Simulation summary

formula & system & functional & remark & initial-state Zn 1s binding-energy shift (relative to its element's mean in the defect-free film) [eV] & initial-state Zn 1s binding-energy shift (relative to the same atom without the defect) [eV] \\
\hline
gallium zinc oxide (amorphous, 1 Ga per 5 Zn) & Zn atom (bonded to 4 O; 3.13 Å from the defect) at an O vacancy (charge +2; the missing O was bonded to 1 Ga and 2 Zn; nearest metals Zn at 1.8 Å, Zn at 1.8 Å, Ga at 2.9 Å, Zn at 3.1 Å and Zn at 3.5 Å) & r2SCAN & not checked against measurements; a learned potential made the glass; without the cell's charged background, about 0.2 eV higher per unit of positive charge; with the core hole its sign may differ & -0.18 & -0.34 \\
amorphous 2:1:2 indium-gallium-zinc oxide & Zn atom (bonded to 4 O; 3.93 Å from the defect) at an O vacancy (charge 0; the missing O was bonded to 2 In and 2 Ga; nearest metals In at 1.9 Å, Ga at 2.1 Å, Ga at 2.2 Å, In at 2.4 Å and Zn at 2.9 Å) & r2SCAN & not checked against measurements; a learned potential made the glass; it may ionize in a larger cell; with the core hole its sign may differ & 0.40 & 0.07 \\
amorphous InGaZnO$_{4}$ (a-InGaZnO$_{4}$) & Zn atom (neighbours O at 1.89, 2.04, 2.07, 2.11 and 2.37 Å; nearest metal Zn at 2.93 Å; 2.5 Å from the defect) at interstitial H (charge +1; as a hydroxyl; nearest metals In at 2.5 Å, Zn at 2.5 Å, Zn at 2.5 Å, Ga at 2.8 Å and Zn at 3.1 Å) & r2SCAN & not checked against measurements; a learned potential made the glass; without the cell's charged background, about 0.2 eV higher per unit of positive charge; with the core hole its sign may differ & 0.17 & 0.41 \\
gallium zinc oxide (amorphous, 1 Ga per 1 Zn) & Zn atom (with a share of the trapped electrons; neighbours O at 1.96, 2.01 and 2.13 Å; nearest metal Zn at 2.41 Å; 2.05 Å from the defect) at an O vacancy with one H 2.2 Å away (charge -1; as H on metal; the missing O was bonded to 1 Ga and 3 Zn; the metals nearest to the vacant site are Zn at 1.5 Å, Zn at 1.9 Å, Zn at 2.1 Å, Ga at 2.3 Å and Ga at 3.4 Å) & r2SCAN & not checked against measurements; a learned potential made the glass; the structure isn't a minimum in HSE06; metals trap two of the electrons; without the cell's charged background, about 0.2 eV higher per unit of positive charge; with the core hole its sign may differ & 0.46 & 0.23 \\
amorphous 3:1:1 indium-gallium-zinc oxide & Zn atom (bonded to 4 O; 3.81 Å from the defect) at interstitial H (charge -1; as H on metal; nearest metals In at 1.9 Å, In at 1.9 Å, Ga at 3.2 Å, Ga at 3.3 Å and Ga at 3.3 Å) & r2SCAN & not checked against measurements; a learned potential made the glass; usually not the lowest form at this charge; without the cell's charged background, about 0.2 eV higher per unit of positive charge; with the core hole its sign may differ & 0.43 & 0.01 \\
indium zinc oxide (amorphous, 1 In per 5 Zn) & Zn atom (bonded to 3 O; to 4 O without the defect; 2.33 Å from the defect) at an O vacancy (charge 0; the missing O was bonded to 1 In and 3 Zn; nearest metals Zn at 1.6 Å, Zn at 2.1 Å, Zn at 2.3 Å, In at 2.6 Å and Zn at 3.3 Å) & r2SCAN & not checked against measurements; a learned potential made the glass; with the core hole its sign may differ & 0.84 & 0.66 \\
gallium zinc oxide (amorphous, 5 Ga per 1 Zn) & Zn atom (bonded to 4 O; 3.66 Å from the defect) at an O vacancy holding two H (charge 0; as two H on metals; the missing O was bonded to 2 Ga and 1 Zn; nearest metals Ga at 1.7 Å, Ga at 1.9 Å, Zn at 2.0 Å, Ga at 3.0 Å and Ga at 3.2 Å) & r2SCAN & not checked against measurements; a learned potential made the glass; with the core hole its sign may differ & -0.05 & -0.39 \\
indium zinc oxide (amorphous, 1 In per 3 Zn) & Zn atom (neighbours O at 1.94, 1.98 and 1.99 Å; H at 1.64 Å; nearest metal Zn at 2.80 Å; 1.64 Å from the defect) at an O vacancy holding one H (charge -1; as H on metal; the missing O was bonded to 1 In and 3 Zn; nearest metals Zn at 1.9 Å, Zn at 2.0 Å, Zn at 2.1 Å, In at 2.2 Å and Zn at 3.1 Å) & r2SCAN & not checked against measurements; a learned potential made the glass; it may ionize in a larger cell; metals trap two of the electrons, and in HSE06 such forms are almost never as stable as charge +1; without the cell's charged background, about 0.2 eV higher per unit of positive charge; with the core hole its sign may differ & 0.34 & 0.48 \\